When KB21H18 (space group C2) is calculated with r²SCAN, the powder d<sub>eff</sub> is 0.14 pm/V, the maximum second-order NLO coefficient d for co-polarized fundamental and SH waves is 0.20 pm/V and the Miller δ is 0.018 pm/V.
We ran r²SCAN on orthorhombic Mg<sub>2</sub>CdZn<sub>2</sub>Se<sub>5</sub> (space group Imm2) and found that its powder d<sub>eff</sub> is 11.2 pm/V, its maximum second-order NLO coefficient d for co-polarized fundamental and SH waves is 16.2 pm/V and its Miller δ is 0.129 pm/V.
We ran r²SCAN on cubic Mg<sub>4</sub>B<sub>6</sub>O<sub>13</sub> (space group I-43m) and found that its powder d<sub>eff</sub> is 0.87 pm/V, its maximum second-order NLO coefficient d for co-polarized fundamental and SH waves is 1.19 pm/V, its refr. index is 1.648 and its Miller δ is 0.173 pm/V.
When sodalite-type Ca<sub>4</sub>Al<sub>6</sub>O<sub>12</sub>S (space group I-43m) is calculated with r²SCAN, the powder d<sub>eff</sub> is 0.47 pm/V, the maximum second-order NLO coefficient d for co-polarized fundamental and SH waves is 0.65 pm/V, the refr. index is 1.636 and the Miller δ is 0.101 pm/V.
We ran r²SCAN on chalcopyrite AgInS<sub>2</sub> (space group I-42d) and found that its powder d<sub>eff</sub> is 11.7 pm/V, its maximum second-order NLO coefficient d for co-polarized fundamental and SH waves is 15.9 pm/V and its Miller δ is 0.065 pm/V.
When hexagonal PrP<sub>3</sub>O<sub>9</sub>·3H<sub>2</sub>O (space group P-6) is calculated with r²SCAN, the powder d<sub>eff</sub> is 0.17 pm/V, the maximum second-order NLO coefficient d for co-polarized fundamental and SH waves is 0.25 pm/V and the Miller δ is 0.050 pm/V.
We ran r²SCAN on SbB3O6 (space group C2) and found that its powder d<sub>eff</sub> is 1.15 pm/V, its maximum second-order NLO coefficient d for co-polarized fundamental and SH waves is 1.59 pm/V and its Miller δ is 0.102 pm/V.
When trigonal GaGeAsSe (space group P3m1) is calculated with r²SCAN, the powder d<sub>eff</sub> is 29.4 pm/V, the maximum second-order NLO coefficient d for co-polarized fundamental and SH waves is 40.0 pm/V and the Miller δ is 0.055 pm/V.